Compound & System & Theory & Remark & ¹⁷O NMR quadrupolar coupling parameter C_Q [MHz] \\
\hline
low-density non-crystalline InGaZnO4 (mass density 5.53 g/cm³) & O atom (bonded to 1 In, 1 Ga and 1 Zn; 3.14 Å from the defect) at an O vacancy holding one H (charge -1; as H on metal; the missing O was bonded to 2 In, 1 Ga and 1 Zn; nearest metals Zn at 1.9 Å, Ga at 2.0 Å, In at 2.6 Å, In at 2.8 Å and Ga at 3.2 Å) & LAK on r²SCAN geometries & such values missed their lab check; a learned potential made the glass; metals trap two of the electrons, and in HSE06 such forms are almost never as stable as charge +1 & 5.22 \\